Simulation summary

rev-vdW-DF2 predicts that decomposition of adsorbed IrH(CO) to adsorbed IrH and adsorbed CO on the Ir(111) surface has an iridium-carbon distance in the activated complex (bond being broken) of 2.51 Å, a TS imaginary mode frequency with a frozen slab (absolute value) of 80 cm⁻¹, a q_Bader(ads) at the TS of -0.21 e and a ZPE correction to Ea,fwd of -0.02 eV.
rev-vdW-DF2 predicts that the reaction Ir(EtCp)* + H* → Ir* + EtCpH* on Si-terminated IrSi(011) (axes b < a < c) (EtCpH: 1-ethylcyclopentadiene) (remark: the saddle is only one stage's, and another may be higher; a much lower path may exist; DFT didn't follow the whole path) has an iridium-carbon distance in the activated complex (bond being broken) of 2.09 Å, a C-H bond length in the transition state (forming bond) of 1.44 Å, a TS imaginary mode frequency with a frozen slab (absolute value) of 912 cm⁻¹, a q_Bader(ads) at the TS of -0.67 e and a ZPE correction to Ea,fwd of -0.12 eV.
rev-vdW-DF2 predicts that the reaction IrCp(CO)2* → IrCp(CO)* + CO* on Al/Ir-terminated IrAl(110) has an iridium-carbon distance in the activated complex (bond being broken) of 3.10 Å, a TS imaginary mode frequency with a frozen slab (absolute value) of 28 cm⁻¹, a q_Bader(ads) at the TS of -0.74 e and a ZPE correction to Ea,fwd of 0.00 eV.